1. RuZrP (Pnma): r2SCAN ΔHf -1.22 eV per atom
2. 211 MAX phase AlV2C, dilute Cu impurity: r2SCAN (remark: it replaces Al; with a chemical potential of -0.67 eV for the replaced atom) E_sol relative to the pure solute element 0.32 eV
3. AuNa2Sb (Cmcm), gold on the sodium site, in the growth limit that most favours this defect: r2SCAN+rVV10 with HSE06 band edges defect formation energy of the +2 charge state for EF at the valence band edge 1.48 eV, defect formation energy of the +1 charge state for EF at the valence band edge 0.94 eV, defect formation energy of the 0 charge state for EF at the valence band edge 0.56 eV, defect formation energy of the -1 charge state for EF at the valence band edge 1.88 eV
4. Gd2OSe2 (Pnma), (101) surface, terminated by Se (out of GdSe2) over GdSe (out of GdSe2) and GdSe: r2SCAN surface energy σ 0.58 J/m2
5. InPt2Y2 (P4/mbm), (110) surface, terminated by half a plane of In over Y: r2SCAN vacuum work function 3.83 eV
6. orthorhombic GeS (Pnma): r2SCAN+rVV10 shortest Ge–S distance 2.42 angstrom
7. FeCrO3 (R-3c), substitutionally disordered alloy: r2SCAN+U alloy formation energy relative to the end members 13.7 meV/atom, symmetric Margules parameter W 0.137 eV per shared site, net magnetic spin moment μ_spin 0.00 μB per atom, mass per unit volume 5.21 g/cm3, (V − V_Vegard)/V_Vegard 0.1 %
8. corundum (Al2O3), nitrogen substituting for oxygen: PBE0 (remark: N_O(+4) may not be converged) (4+/3+) transition level above the valence band 0.57 eV
9. hollandite V4KO8: r2SCAN local magnetic moment on V 0.99 μB
10. BiSrS2F (P4/nmm), fluorine on the sulfur site, 2c position, (x, y, z) = (0.25, 0.25, 0.81): HSE06 (remark: further charges may be stable; By its imaginary polar vibration the perfect crystal would distort at 0 K, and these numbers are for the undistorted form) (1+/0) donor level above the valence band 1.22 eV, (1+/0) donor level below the conduction band 0.00 eV
11. ZnO, complex of lithium substituting for zinc and aluminum substituting for zinc: HSE06 (remark: a level of Li_Zn(0) may be missing; Li_Zn probably holds its hole too weakly here) binding energy (Fermi level at the valence band maximum, positive if bound) 0.42 eV, binding energy (neutral defects, positive if bound) 2.95 eV
12. triclinic NbRbO3, (010) surface, terminated by half a plane of Rb over O, from the bulk band edges: r2SCAN valence band maximum below the vacuum level 3.92 eV
13. CdRbCl3 (Pnma), thulium substituting for cadmium, in the growth limit that most favours this defect: r2SCAN+rVV10 with HSE06 band edges (remark: further charges may be stable) formation energy with the Fermi level at midgap -0.48 eV
14. Mg2VN3 (Cmc21), Li on Mg's site: r2SCAN with HSE06 band edges (remark: further charges may be stable) unpaired-electron count n_unp at a net charge of 0 1, unpaired-electron count n_unp at a net charge of -1 0.00
15. 4H-SiC (P63mc), Cl on C's site next to Ga on Si's site: r2SCAN energy of the lowest-lying structure found with net charge +2 and pair distance 3.61 Å, referenced to the closest pair 0.88 eV
16. SnPdSm (Pnma), (100) surface, terminated by Sm over PdSn: r2SCAN change in distance of the outermost Sm atoms from the slab midplane on relaxation -0.35 angstrom